SSeSn, 2D slab, keeping the MoSSe lattice by WC (remark: doubtful) -> vacuum work function 5.20 eV